First-principles data

| formula | symmetry | case | theory | calculated ε(lowest unoccupied) − ε(highest occupied) [eV] | total spin moment per cell [Bohr magnetons] | maximum spin magnetic moment on a single atom [Bohr magnetons] |
|---|---|---|---|---|---|---|
| HfZrBr8 | P2 | S substituting for Br (site 2 of 4), 1 in 32 | PBE0@PBE | 2.313 | 1 | 0.402 |